First-principles data

formula, case, method, remark, result
wurtzite AlN with 4.17% Ga and 4.17% Lu on the cation sublattice, "no applied stress, one quasirandom Al44Ga2Lu2N48 supercell, single-domain homogeneous reversal by way of the h-BN-type structure", r2SCAN+rVV10, -, transition-state volume per cation 20.11 Å3; saddle-point c/a ratio 1.294; calculated electronic band gap (at the transition state) 3.5 eV
α-cristobalite SiO2(101) with 4.9 single silanols per nm², "N atom (in C10H26MoN3O; bonded to 2 C and Mo) of the adsorbed product of the step O-Mo(NtBu)2(NMe2)* + H2O → O-Mo(NtBu)(NHtBu)(NMe2)(OH)* (earlier: Mo(NtBu)2(NMe2)2 binds at O-H and loses NMe2 as HNMe2), coverage 0.61 per nm²", PBEsol ΔSCF on r2SCAN+rVV10 geometries, not checked against measurements; the product may have lower forms, N 1s ΔE_B vs. gas-phase Mo(NtBu)2(NMe2)2 N bonded to 2 C and Mo 1.11 eV
ferroelectric orthorhombic HfO2, substitutional rhenium on the hafnium site, DFT-HSE06, -, "nearest-neighbour Re–O distance, charge state -5 2.04 Å; displacement of Re from the lattice site in charge state -5 0.96 Å"
AlN(10-10) surface with every topmost Al capped by one NH2 and every topmost N by one H, "Zr atom (bonded to 4 Cl, and to 2 N of the surface) of intact adsorbed ZrCl4, coverage 1.08 × 10¹⁴ cm⁻²", HSE06 ΔSCF on r2SCAN+rVV10 geometries, "its lab check passed, but had no case like this; its calibration, in a metal, may not carry over; less sure for a transition metal in a compound", "Zr 3d5/2 binding energy (referenced to the vacuum level of the adsorbate-free surface, calibrated to one measured line) 186.20 eV"